Q: What does DFT-PBE give for ordered AlAs0.875P0.125 (space group Pmm2)?
A: The calculated band gap is 1.5 eV.

Task: estimate the DFT-PBEsol result for In4Ga2P3As3 (space group Cm).
Answer: lattice constant a 18.04 Å, lattice constant b 4.127 Å, lattice constant c 8.225 Å, density 5.104 g/cm³, mean distance to the nearest neighbour 2.493 Å and β of the conventional cell 103.2 °

Task: estimate the PBE+D3(BJ) result for W2Mo2Se7Te (space group Pm) (-1% isotropic strain within the (001) plane).
Answer: volume 20 Å³ per atom

Task: estimate the DFT-r2SCAN result for HfTiSbP (space group P-6m2) (ordered P3m1 structure with 5% unlike-atom pairs).
Answer: formation energy -1.1 eV per atom